DFT results

HSE gives the point defect Rh_Hf in HZO in No. 65 (with the pure elements as reservoirs) (remark: a hybrid suits this metal reservoir poorly; not checked against measurements) a formation energy with Fermi level at valence band top (charge -3) of 19.31 eV.
r²SCAN+rVV10 with HSE06 band edges predicts that Rh on As's site in monoclinic As2Se3 in P21/c (on the 4e site with 3 Se neighbours at a mean 2.42 Å, in the growth that favours it most, with chemical potentials relative to the elements of -1.73 eV for Rh and -0.34 eV for As) (remark: an unsure finite-size correction; not checked against measurements) has a formation energy with Fermi level at valence band top (charge -4) of 8.70 eV.
r²SCAN with HSE06 band edges predicts that a K-on-Ti substitution in cubic SrTiO3 (in the growth that favours it most, with chemical potentials relative to the elements of -1.89 eV for K and -8.87 eV for Ti) (remark: not converged with the cell's size; not checked against measurements) has a formation energy with Fermi level at valence band top (charge -1) of 6.50 eV, a formation energy with Fermi level at valence band top (charge -2) of 8.26 eV, a formation energy with Fermi level at valence band top (charge -3) of 9.17 eV and a formation energy with Fermi level in mid gap of 4.18 eV.
r²SCAN+rVV10 with HSE06 band edges gives Ta on Mg's site in MgZnSe2 in P-4m2 (an ordered alloy, in the growth that favours it most, with chemical potentials relative to the elements of -0.11 eV for Ta and -1.5 eV for Mg) (remark: the defect may not keep this charge in a larger cell; not checked against measurements) a formation energy with Fermi level at valence band top (charge -2) of 9.61 eV.
r²SCAN+rVV10 with HSE06 band edges predicts that the point defect K_As in α-arsenic telluride in No. 12 (on the 4i site with 3 Te neighbours at a mean 2.67 Å, in the growth that favours it most, with chemical potentials relative to the elements of -2.15 eV for K and 0 eV for As) (remark: a lower state may be missing; not checked against measurements) has a formation energy with Fermi level at valence band top (charge -2) of 1.74 eV and a formation energy with Fermi level in mid gap of 0.98 eV.
r²SCAN with HSE06 band edges predicts that Cr on B's site in Al7BN8 in Cm (an ordered alloy, in the growth that favours it most, with chemical potentials relative to the elements of -0.72 eV for Cr and -1.72 eV for B) (remark: the host itself is unstable; the chemical potentials are unsure; an unsure finite-size correction; not checked against measurements) has a formation energy with Fermi level at valence band top (charge +3) of -3.74 eV.
r²SCAN with HSE06 band edges gives the point defect W_i in trigonal lithium niobate (in the growth that favours it most, with chemical potentials relative to the elements of 0 eV for W) (remark: a lower state may be missing; the guest may have taken a host atom's site; not checked against measurements) a formation energy with Fermi level at valence band top (charge 0) of 2.91 eV.
r²SCAN with HSE06 band edges + a polaron self-interaction correction gives the point defect Sc_Mg in MgZn7Se8 in No. 216 (an ordered alloy, in the growth that favours it most, with chemical potentials relative to the elements of -2.4 eV for Sc and -1.24 eV for Mg) (remark: not checked against measurements) a formation energy with Fermi level at valence band top (charge 0) of 1.65 eV.
r²SCAN with HSE06 band edges predicts that the point defect Au_Ca in cubic calcium fluoride (in the growth that favours it most, with chemical potentials relative to the elements of 0 eV for Au and -9.34 eV for Ca) (remark: not checked against measurements) has a formation energy with Fermi level at valence band top (charge +2) of -2.62 eV, a formation energy with Fermi level at valence band top (charge +1) of -1.50 eV, a formation energy with Fermi level at valence band top (charge 0) of 1.21 eV, a formation energy with Fermi level at valence band top (charge -1) of 5.58 eV, a formation energy with Fermi level at valence band top (charge -2) of 13.10 eV and a formation energy with Fermi level in mid gap of 0.85 eV.
r²SCAN with HSE06 band edges gives the point defect Sc_Al in Al8SbAs7 in No. 216 (an ordered alloy, on the 16e site with 4 As neighbours at a mean 2.48 Å, in the growth that favours it most, with chemical potentials relative to the elements of -1.94 eV for Sc and 0 eV for Al) (remark: not checked against measurements) a formation energy with Fermi level at valence band top (charge 0) of 1.30 eV and a formation energy with Fermi level in mid gap of 1.30 eV.
r²SCAN with HSE06 band edges + a polaron self-interaction correction gives the point defect K_Al in YAG garnet (on the 16a site with 6 O neighbours at a mean 1.92 Å, in the growth that favours it most, with chemical potentials relative to the elements of -2.2 eV for K and -6.85 eV for Al) (remark: a lower state may be missing; not converged with the cell's size; not checked against measurements) a formation energy with Fermi level at valence band top (charge -1) of 7.86 eV.
r²SCAN with HSE06 band edges + a polaron self-interaction correction gives the point defect Hf_Al in InAlP2 in No. 115 (in the growth that favours it most, with chemical potentials relative to the elements of -2.71 eV for Hf and -1.33 eV for Al) (remark: not checked against measurements) a formation energy with Fermi level at valence band top (charge 0) of 2.38 eV.